Calculated properties

m-Hf₀.₅Zr₀.₅O₂ (001) slab in vacuum (P21/c, 6 cation layers), planes alternating Hf and Zr, 2×1 in-plane supercell, unpassivated, 2 Dy substituting Hf plus 1 O vacancy per 53 Å² surface cell, dopants in the second cation layer from the lower-vacuum-level face of the undoped film; r2SCAN on r2SCAN+rVV10 geometries (remark: the same calculation in r2SCAN+rVV10 missed its lab check); Dy dopant segregation energy referenced to the mid-film position, negative for favorable segregation: -0.062 eV per Dy
slab model of the tetragonal ZrO₂ (101) surface (P42/nmc, free-standing, 6 cation layers), bare slab with 2 Dy replacing Zr in the second cation layer and 1 oxygen vacancy per 45 Å² in-plane cell, indices in the 3.6 × 3.6 × 5.2 Å basis; PBEsol on r2SCAN+rVV10 geometries (remark: the same calculation in r2SCAN+rVV10 missed its lab check; the doped film is only metastable with the dopants in the middle); Dy dopant segregation energy referenced to the mid-film position, negative for favorable segregation: -0.406 eV per Dy